{"compound": "monoclinic magnesium scandium gallium oxide Mg2ScGa3O8", "space_group": "Cm, no. 8", "system": "+0.75% biaxial strain parallel to (001)", "method": "LDA", "remark": "doubtful", "hole mass (harmonic mean over directions) [m_e]": 1.091}
{"compound": "Cs2IBr", "space_group": "Fm-3m", "method": "RPBE", "remark": "doubtful", "hole mass (harmonic mean over directions) [m_e]": 1.130}
{"compound": "thortveitite-type Cd2As2O7", "method": "LDA", "hole mass (harmonic mean over directions) [m_e]": 1.644}
{"compound": "orthorhombic gold copper chloride AuCu2Cl3", "space_group": "Cmc21, no. 36", "method": "PBEsol", "hole mass (harmonic mean over directions) [m_e]": 1.770}
{"compound": "monoclinic copper indium aluminum oxide Cu2InAlO4", "space_group": "C2/m, no. 12", "method": "r2SCAN", "remark": "doubtful", "hole mass (harmonic mean over directions) [m_e]": 3.196}
{"compound": "monoclinic gallium aluminum sulfide GaAlS3", "space_group": "Cc, no. 9", "system": "-1.5% biaxial strain parallel to (001)", "method": "PBEsol", "remark": "doubtful", "hole mass (harmonic mean over directions) [m_e]": 0.836}
{"compound": "monoclinic SiGe", "space_group": "Cm, no. 8", "system": "ε_[010] = +1.2%, uniaxial", "method": "PBEsol", "hole mass (harmonic mean over directions) [m_e]": 0.142, "energy relative to the unstrained cell [meV/atom]": 1.351, "uniaxial stress, positive in tension [GPa]": 1.668}
{"compound": "tetragonal magnesium tin zinc oxide MgSnZn2O4", "space_group": "P-42m, no. 111", "method": "PBE", "remark": "doubtful", "hole mass (harmonic mean over directions) [m_e]": 1.701}
{"compound": "Sn3Zn2CdS3Se3", "space_group": "P31m", "method": "PBE", "remark": "doubtful", "hole mass (harmonic mean over directions) [m_e]": 0.411}
{"compound": "monoclinic GeSi2N4", "space_group": "P21/m, no. 11", "method": "PBEsol", "hole mass (harmonic mean over directions) [m_e]": 1.123}
{"compound": "trigonal Sn2GeSeTe2", "space_group": "P-3m1, no. 164", "method": "optB88-vdW", "remark": "doubtful: the gap is so narrow that the bands may be inverted", "hole mass (harmonic mean over directions) [m_e]": 0.065}
{"compound": "monoclinic Bi3SbTe6", "space_group": "Pm, no. 6", "system": "ε_[100] = -2.4%, uniaxial", "method": "rev-vdW-DF2", "remark": "doubtful: the gap is so narrow that the bands may be inverted", "hole mass (harmonic mean over directions) [m_e]": 0.080}
{"compound": "hexagonal TiGeC2", "space_group": "P63mc, no. 186", "method": "PBEsol", "remark": "doubtful", "hole mass (harmonic mean over directions) [m_e]": 1.052}
{"compound": "orthorhombic SiCN2H5BrCl2", "space_group": "Pmm2, no. 25", "system": "P = 1 GPa", "method": "rev-vdW-DF2", "hole mass (harmonic mean over directions) [m_e]": 0.206}
{"compound": "Sb2Te3", "system": "sheet", "method": "PBE", "remark": "doubtful", "hole mass (harmonic mean over directions) [m_e]": 1.077}
{"compound": "tetragonal zinc tin oxide ZnSnO2", "space_group": "P4mm, no. 99", "method": "vdW-DF", "hole mass (harmonic mean over directions) [m_e]": 2.242}